Simulation summary

| Compound | Space group | Method | V/N [Å³ per atom] |
|---|---|---|---|
| TaCo2As3 | Pmn21, #31 | r2SCAN+rVV10 | 14.5 |